When a freestanding TiO2 thin film with (100) surfaces and 4 cation layers derived from the orthorhombic α-PbO2-type structure (Pbcn) (Miller indices referred to a 4.5 × 5.5 × 4.9 Å cell, clean surface) is calculated with HSE06 on r2SCAN+rVV10 geometries (remark: not checked against measurements; these methods wrongly put other TiO2 phases below rutile), the total energy referenced to the bulk rutile structure (space group P42/mnm) is 528.4 meV per cation and the bulk energy of the corresponding polymorph with respect to rutile (P42/mnm) is -6.7 meV per cation.